Simulation summary

Crystal & Symmetry & System & Functional & Result \\
\hline
LuFe$_2$CoC & P4/mmm, #123 & constrained to the ScFe$_2$CoC lattice & DFT (PBEsol) & elastic constant C13 138.1 GPa; elastic constant C33 429.4 GPa; elastic constant C44 123.0 GPa; largest spin moment on one atom 0.144 μB; Poisson's ratio (Hill average) 0.268; longitudinal speed of sound in a polycrystal 6.347 km/s \\
Mg$_2$AsBiO$_6$ & R3, #146 & - & DFT (r2SCAN) & elastic constant C13 88.95 GPa; elastic constant C33 211.2 GPa; elastic constant C44 67.47 GPa; Poisson's ratio (Hill average) 0.293; longitudinal speed of sound in a polycrystal 6.184 km/s; transverse speed of sound in a polycrystal 3.345 km/s \\
RbInAsH & P6$_3$mc, #186 & - & DFT (LDA) & elastic constant C13 19.24 GPa; elastic constant C33 41.01 GPa; elastic constant C44 23.05 GPa; Poisson's ratio (Hill average) 0.245; longitudinal speed of sound in a polycrystal 3.671 km/s; transverse speed of sound in a polycrystal 2.134 km/s \\
Hg$_2$SiTe$_4$ & I$\bar{4}$2m, #121 & - & DFT (PBEsol) & elastic constant C13 22.10 GPa; elastic constant C33 33.15 GPa; elastic constant C44 19.66 GPa; Poisson's ratio (Hill average) 0.289; longitudinal speed of sound in a polycrystal 2.516 km/s; transverse speed of sound in a polycrystal 1.371 km/s \\
ZrGaAl$_2$ & P4/mmm, #123 & - & hybrid DFT (HSE06) & elastic constant C13 64.45 GPa; elastic constant C33 172.2 GPa; elastic constant C44 60.92 GPa; Poisson's ratio (Hill average) 0.266; longitudinal speed of sound in a polycrystal 5.915 km/s; transverse speed of sound in a polycrystal 3.338 km/s \\
Zn5SeTe4 & I-4 & - & DFT (PBEsol) & elastic constant C13 42.45 GPa; elastic constant C33 74.41 GPa; elastic constant C44 33.64 GPa; Poisson's ratio (Hill average) 0.297; longitudinal speed of sound in a polycrystal 3.900 km/s; transverse speed of sound in a polycrystal 2.096 km/s \\
rhombohedral YOCl & - & - & rev-vdW-DF2 & elastic constant C13 15.57 GPa; elastic constant C33 38.96 GPa; elastic constant C44 8.85 GPa; Poisson's ratio (Hill average) 0.284 \\
MoRuSi & P$\bar{6}$m2, #187 & - & DFT (PBEsol) & elastic constant C13 105.5 GPa; elastic constant C33 505.6 GPa; elastic constant C44 83.39 GPa; Poisson's ratio (Hill average) 0.333; longitudinal speed of sound in a polycrystal 6.678 km/s; transverse speed of sound in a polycrystal 3.341 km/s \\